[r2SCAN+rVV10] cubic Bi12Pd4Cs (No. 204): shear modulus = 22 GPa, Young's modulus = 60 GPa
[r2SCAN] β-Ca2SiO4 (No. 14): shear modulus = 56 GPa, Young's modulus = 145 GPa; vs experiment: Ca2SiO4 (phase not stated): Young's modulus 140 GPa